DFT results

hexagonal Ta$_2$MoSi$_2$N$_6$ (P6$_3$/mmc) | DFT (r2SCAN) | E$_{form}$ -1.11 eV per atom
rhombohedral RbInSiO$_4$ (R-3) | r2SCANh | E$_{form}$ -2.29 eV per atom
triclinic ScTaO$_3$S (P-1) | r2SCAN+rVV10 | E$_{form}$ -2.98 eV per atom
orthorhombic Y$_2$Cu$_5$Bi (Amm2) | DFT (r2SCAN) | E$_{form}$ -0.39 eV per atom
orthorhombic Sc$_2$MnAlBi (Pmc2$_1$) | r2SCAN+rVV10 | E$_{form}$ -0.27 eV per atom
NaYCoWO6 (P21) | r2SCAN+U | E$_{form}$ -2.54 eV per atom
orthorhombic ZnTe (Pnnm) | r2SCAN+rVV10 | E$_{form}$ -0.47 eV per atom [expt.: ZnTe (F-43m): formation enthalpy = -30 kcal/mol (298 K)]
orthorhombic LaY$_2$GaO$_6$ (Pna2$_1$) | DFT (r2SCAN) | E$_{form}$ -3.40 eV per atom
orthorhombic SrSnNbN$_3$ (Pcca) | DFT (r2SCAN) | E$_{form}$ -0.88 eV per atom
orthorhombic RaAg$_2$Au$_4$ (Pmc2$_1$) | DFT (r2SCAN) | E$_{form}$ -0.35 eV per atom
HfTiMnC (P4mm) | DFT (r2SCAN) | E$_{form}$ -0.57 eV per atom
monoclinic NiIr$_2$O$_5$ (C2/m) | r2SCAN+U | E$_{form}$ -1.04 eV per atom
monoclinic Cu$_2$GaS$_3$ (Cc) | DFT (r2SCAN) | E$_{form}$ -0.58 eV per atom
rhombohedral Sr$_3$PtC$_2$ (R3m) | DFT (r2SCAN) | E$_{form}$ -0.21 eV per atom
Zr6AlGe (Fm-3m) | DFT (r2SCAN) | E$_{form}$ -0.35 eV per atom
orthorhombic TmVO$_3$ | r2SCAN+U | E$_{form}$ -3.34 eV per atom